Calculated properties

With PET-OMat-S (machine-learned potential), we obtain for AlGa6N3As4 (R3m) a formation enthalpy of -0.12 eV/atom. Calculations on Fe3CoNi (Fmm2) with MEAM (force field) (remark: without LO-TO splitting) yield an ω_max(Γ) of 294 1/cm.